Computed values

Within collision-limit rate theory on PW6B95-D3(BJ)//ωB97X-D3(BJ), the gas-phase reaction HfH$_3$(CH$_3$O) + H$_2$ → HfH$_4$ + CH$_3$OH (remark: the same calculation in ωB97M-V missed its lab check on rates; no saddle was found, and the real rate may be far lower) is found to have a common logarithm of an upper bound on the second-order rate coefficient in cm³ molecule⁻¹ s⁻¹ at 100 °C in the infinite-pressure limit of -38.9, a common logarithm of an upper bound on the second-order rate coefficient in cm³ molecule⁻¹ s⁻¹ at 200 °C in the infinite-pressure limit of -32.3, a common logarithm of an upper bound on the second-order rate coefficient in cm³ molecule⁻¹ s⁻¹ at 300 °C in the infinite-pressure limit of -28.1 and a common logarithm of an upper bound on the second-order rate coefficient in cm³ molecule⁻¹ s⁻¹ at 400 °C in the infinite-pressure limit of -25.1.

Within PBEsol on HSE06 geometries, the complex formed by a magnesium substitutional on aluminum and a nitrogen substitutional on oxygen (Mg$_{\mathrm{Al}}$–N$_{\mathrm{O}}$) in α-Al$_2$O$_3$ (charge -1, spin 1/2, about C1 symmetry, nucleus: Al with 1 N at 1.88 Å and 5 O at 1.88 to 1.97 Å, 1.88 Å from the atom with the most spin) (remark: the isotropic part lacks core polarization) is found to have a ²⁷Al isotropic hyperfine coupling constant of -24.2 MHz and a ²⁷Al anisotropic hyperfine constant b (A∥ = a + 2b) of 1.36 MHz.

Within rev-vdW-DF2//r2SCAN+rVV10, the reaction O(surface) + Cl2(g) → 2 Cl(surface) + 1/2 O2(g) on initially bare MgO(100), after replacing 5.7 O per nm² by 2 Cl each (1.41 nm² cell) (remark: not checked against measurements; a rebuilt layer, which a real surface needn't reach) is found to have a mean ΔE$_{rxn}$ from zero up to this coverage of -0.28 eV.

Within PBEsol ΔSCF on r2SCAN+rVV10 geometries, a surface Si atom (bonded to H and 3 Si; 1.4 Å below the adsorbate-free surface's top heavy atom) beside intact adsorbed MoOCl4 on hydrogen-passivated Si(100)-2×1 surface with a single H on every dimer atom (adsorbed at a surface density of 0.85 × 10¹⁴ per cm²) (remark: its lab check passed, but had no case like this; partly dissociated, with a bond stretched by over 18%; at best metastable, as a reacted form is lower; a bond of the surface opens) is found to have a Si 2p3/2 binding energy (referenced to the vacuum level of the adsorbate-free surface, calibrated to one measured line) of 104.07 eV and a ΔBE(Si 2p3/2) vs. the substrate peak of 0.08 eV.